r2SCAN meta-GGA run on LaInGe2 in P-3m1 finished: E_f = -0.57 eV per atom
TASK run on Bi3AlS6 in R3m finished: CBM effective mass = 0.39 mₑ
PET-OMat-S (machine-learned potential) run on Hf2ZrIr6Pt3 in C2/m, -1.5% biaxial strain in the (001) plane (remark: without LO-TO splitting) finished: highest phonon wavenumber at q = 0 (without LO–TO splitting) = 223 cm^-1
TASK run on Ag2Au2SnPbO4 in C2 finished: computed bandgap energy = 1.69 eV